First-principles data

r2SCAN ΔSCF on r2SCAN+rVV10 geometries gives a P atom (bonded to 3 H, and to Ir of the surface) of intact adsorbed PH3 on clean Ir(111) (surface coverage 0.98 nm⁻²) (remark: its lab check passed, but had no case like this; at best metastable, as a reacted form is lower) a core-level P 2p3/2 binding energy (from the Fermi level, calibrated to one measured line) of 130.85 eV. LAK on r2SCAN geometries gives an In atom (neighbours O at 2.10, 2.13, 2.19, 2.26 and 2.55 Å; H at 1.78 Å; nearest metal Ga at 3.01 Å; 1.78 Å from the defect) at an O vacancy holding two H (charge 0; as two H on metals; the missing O was bonded to 2 In and 1 Ga; nearest metals Ga at 1.8 Å, In at 2.3 Å, Zn at 2.8 Å, In at 2.9 Å and Zn at 3.5 Å) in InGaZnO4 (amorphous, quench rate = 270 K/ps) (remark: such values missed their lab check, which had only other elements; a learned potential made the glass; includes a lasting rearrangement of the glass) a quadrupole coupling C_Q of ¹¹⁵In of 353 MHz and a field-gradient asymmetry η of 0.86.